Computed values

r2SCAN run on Rb2TaCl6 (space group Fm-3m) finished: Hill-averaged Poisson ratio = 0.275, speed of sound (longitudinal, polycrystalline) = 2.621 km s⁻¹, v_t (polycrystal) = 1.461 km s⁻¹, Debye temperature (elastic) = 158.9 K
r2SCAN run on Zn₂SSe (space group Cm), (100) in-plane biaxial strain of -1% finished: hole effective mass m_h* harmonically averaged over directions = 0.343 m_e